rock salt tantalum carbide (110) in Fm-3m, #225, 4.7-Å-thick slab | PBEsol | γ<sub>surf</sub> 3.78 J/m² [expt.: TaC (phase not stated): mean surface energy 1.29 J/m² (1373 K)]